DFT results

r²SCAN gives an O atom (bonded to 3 In and 1 Ga; 2.95 Å from the defect) at an O vacancy (charge +2; the missing O was bonded to 2 In, 1 Ga and 1 Zn; nearest metals Ga at 2.2 Å, Zn at 2.4 Å, In at 2.4 Å, In at 3.0 Å and Zn at 3.4 Å) in InGaZnO4 in the amorphous state (remark: such values missed their lab check; a learned potential made the glass) a ¹⁷O C_Q of 2.69 MHz and an asymmetry parameter η of the electric field gradient tensor of 0.77.